Calculated properties

Compound	Space group	Functional	Calculated band gap [eV]
behierite (BO$_{4}$Ta)	-	mBJ	4.9
AgCu$_{2}$Pt	P-6m2	HSE06	0.0